First-principles data

With DFT (r2SCAN), we obtain for Sn on Ga's site next to interstitial H in β-Ga2O3 (space group C2/m) (charge 0, on the Ga site with 6 O at 1.94 to 2.07 Å) (remark: such values missed their lab check, which had only other elements) a mean initial-state Ga 2p binding energy shift of 2 atoms at 2.2 Å from the defect centre, relative to the pristine crystal of -0.37 eV, a mean initial-state Ga 2p binding energy shift of 2 atoms at 3.9 Å from the defect centre, relative to the pristine crystal of -0.04 eV and a Ga 2p XPS binding energy shift from the pristine host (initial-state approximation, one atom 4.2 Å away from the defect center) of -0.26 eV.
With DFT (r2SCAN), we obtain for the Si_P defect in zinc-blende gallium phosphide (space group No. 216) (charge state -1) (remark: such values missed their lab check, which had only other elements; one k-point can split like atoms by about 0.3 eV) a mean initial-state Ga 2p binding energy shift of 4 atoms at 2.3 Å from the defect centre, relative to the pristine crystal of -0.81 eV and a mean initial-state P 2p binding energy shift of 11 atoms at 3.9 Å from the defect centre, relative to the pristine crystal of -0.33 eV.